Crystal	Space group	Case	Theory	Remark	Result
ZnAuGaS3	P1	-	HSE06	-	Nv*K* (electrons, HSE06) 1; HSE06 conduction-band effective mass in the light-mass direction 0.19 mₑ; me* (HSE06, heaviest direction) 0.46 mₑ; HSE06 minimum direct CB1–CB2 splitting near the CBM 1.27 eV; assured Fermi surface complexity factor for electrons from HSE06 1; assured HSE06 electron DOS effective mass 0.29 mₑ
Cu2CdSnSe3S	Cm, #8	-	Boltzmann equation in r²SCAN	-	proportion of the phonon thermal conductivity due to interband tunnelling at 300 K in r2SCAN 1.99 %; mean fractional phonon linewidth ⟨Γ/ω⟩ at T = 300 K from r²SCAN 4.0 %
Co3Sn7	Im-3m, #229	-	HSE06	-	theoretical band-gap energy 0.00 eV
TaWB2	Amm2, #38	-	r2SCAN	-	average volume per atom 10.8 Å³/atom
YScV2O8	I-4m2, #119	-	r²SCAN+U	-	incompressibility 149 GPa
Mn4Al11	P-1, #2	(110) face	r2SCAN	-	vacuum work function 4.02 eV
Sc3Te2Se2	C2/m	-	Eliashberg theory (on r²SCAN's linear response, with PBEsol's spin-orbit correction)	-	γ (r2SCAN, with SOC correction if any) 6.68 mJ/(mol K²); Tc (anisotropic Eliashberg, r2SCAN, any SOC correction included) 0.0 K; λep (r2SCAN, with any SOC correction) 0.23; r2SCAN-based isotropic Migdal–Eliashberg critical temperature corrected for spin-orbit interaction where applicable 0.0 K; λ⟨ω²⟩ 91.2 meV²; logarithmic moment ω_log of the Eliashberg spectral function at the r2SCAN level, after any spin-orbit correction 17.0 meV
HfTi3N4	Cmmm, #65	(010) face	r2SCAN	-	surface energy per unit area 1.53 J/m^2
TlMn2Cl6	P-31m, #162	-	r²SCAN+U+rVV10	-	modulus of rigidity 9 GPa; Young's modulus E 26 GPa
CrAsSe3	C2/m, #12	temperature: 300, mass of: As, mass: 31.0	Boltzmann equation in r²SCAN+rVV10, with As's mass set to 31	without scattering by spins	directionally averaged κL at 300 K from the r2SCAN phonon BTE with one element's mass altered 5.16 W m-1 K-1; largest principal value of the r2SCAN BTE lattice thermal conductivity tensor at 300 K with the mass of one element artificially altered 7.42 W m-1 K-1; lattice thermal conductivity along the least conductive direction at 300 K (BTE, r2SCAN, one element's atomic mass modified) 1.06 W m-1 K-1; lattice thermal conductivity anisotropy κ_max/κ_min at 300 K with one element's mass changed (BTE, r2SCAN) 7.03; orientationally averaged lattice thermal conductivity κl at 300 K with monoisotopic elements and mass substitution on one species (Peierls–Boltzmann equation, r2SCAN) 5.23 W m-1 K-1; BTE-calculated LTC along the a axis at 300 K using r2SCAN with one element assigned a different mass 2.05 W m-1 K-1
SrGa2B2O7	Cmcm, #63	(110) face	r2SCAN	-	surface energy per unit area 1.00 J/m^2
Y3GaTe2	Immm, #71	-	HSE06	-	mean free path above which phonons carry half of the heat at 300 K (Boltzmann transport, HSE06) 29.5 nm; Γ_4ph/Γ_total of heat-carrying modes (300 K, BTE, HSE06) 11.2 %
WC-type HfS	P-6m2, #187	(10-11) face	r²SCAN+rVV10	-	surface energy per unit area 2.03 J/m^2
Pd14AlSn	P4/mmm	-	r2SCAN	-	average volume per atom 15.1 Å³/atom
Na2PbO2	Pbcn, #60	-	r²SCAN+rVV10	-	average volume per atom 16.8 Å³/atom
Hf3Ni3Sb4	I-43d, #220	-	a fit to the RPA's screening (on r²SCAN's bands)	-	screening parameter 1.40 Å⁻¹